Calculated properties

At the hybrid DFT (HSE06) level, Li2SiTeO6 in R3 shows a calculated direct band gap of 5.77 eV.
According to r²SCAN+rVV10, In3ScSe6 in P-31m has a calculated direct band gap of 0.64 eV.
At the r²SCAN+rVV10 level, Mo2S5 in P1 shows a calculated direct band gap of 1.38 eV.
According to r²SCANh, AuScSi in F-43m has a calculated direct band gap of 2.06 eV, a crystal density of 7.73 g/cm^3 and a formation energy ΔEcp relative to the most competing phases of 65 meV/atom.
At the r²SCAN+rVV10 level, Mg3Sb2As4 in C2/m shows a calculated direct band gap of 0.49 eV.
At the hybrid DFT (HSE06) level, Cu3GaSe3 in Cm shows a calculated direct band gap of 0.18 eV.
At the hybrid DFT (HSE06) level, AgAsCu2S4 in Pmn21 shows a calculated direct band gap of 1.31 eV.
According to hybrid DFT (HSE06), O4RuZr in P21212 has a calculated direct band gap of 0.36 eV.
According to DFT (r2SCAN), Sr3La2Sb4 in R3 has a calculated direct band gap of 0.93 eV.
According to DFT (r2SCAN), CrFeNiS4 in Imma has a calculated direct band gap of 0.51 eV.
According to r²SCANh, IrLiS2 in P-3m1 has a calculated direct band gap of 2.23 eV, a crystal density of 6.92 g/cm^3 and a formation energy ΔEcp relative to the most competing phases of -14 meV/atom.
According to hybrid DFT (HSE06), F6FeMn in C2/c has a calculated direct band gap of 3.15 eV, a crystal density of 3.41 g/cm^3 and a formation energy ΔEcp relative to the most competing phases of 14 meV/atom.